formula & symmetry & functional & splitting between the top valence band and the next same-spin band [eV] & absolute energy difference between the majority- and minority-spin VBMs [eV] \\
\hline
monoclinic Tl3La2CeS6 & C2/m, No. 12 & r2SCAN+rVV10 & 1.07 & 1.05 \\